r²SCAN+rVV10 run on a free-standing (100) film of 12 cation layers cut from tetragonal (P42/nmc) Hf0.5Zr0.5O2, indexed on a 3.6 × 3.6 × 5.2 Å cell, Hf and Zr in alternate planes, bare (remark: not checked against measurements) finished: surface stress f_xx (x along the 5.18 Å cell edge, tensile > 0) = -6.37 N/m, shear surface stress along the 5.18 Å cell edge (absolute value) = 0.13 N/m